Simulation summary

When an In atom (neighbours O at 2.13, 2.13, 2.22 and 2.28 Å; H at 1.77 Å; nearest metal Zn at 3.19 Å; 1.77 Å from the defect) at an O vacancy holding one H (charge -1; as H on metal; the missing O was bonded to 1 In, 1 Ga and 2 Zn; nearest metals Ga at 1.7 Å, Zn at 1.9 Å, In at 2.4 Å, Zn at 2.5 Å and Ga at 3.5 Å) in a-InGaZnO4 (cooling rate 3 K/ps) is calculated with r²SCAN (remark: not checked against measurements; a learned potential made the glass; it may ionize in a larger cell; metals trap two of the electrons, and in HSE06 such forms are almost never as stable as charge +1; without the cell's charged background, about 0.2 eV higher per unit of positive charge; with the core hole its sign may differ), the initial-state In 1s core-level shift (CLS) from the mean In binding energy in the defect-free film is 0.00 eV and the initial-state contribution to the In 1s binding energy shift, referenced to the same atom with no defect present is -0.54 eV.